DFT results

compound	case	method	remark	+1/-1 CTL with respect to the VBM of Si [eV]	energy from the +1/-1 defect level up to the conduction band minimum of silicon [eV]	+1/-1 CTL referenced to the VBM of amorphous HfSiO4 [eV]	Ec − E(+1/-1), amorphous HfSiO4 [eV]
H interstitial near the HfSiO4–Si(001) interface	depth 3.7 Å in Si at interface 1 (top (001) Si face against HfSiO4), bonded to 2 Si in charge state +1 and to 1 Si in charge state -1	HSE	one site in one model; its depth differs with its charge; this method missed its lab check	0.34	0.79	3.13	2.77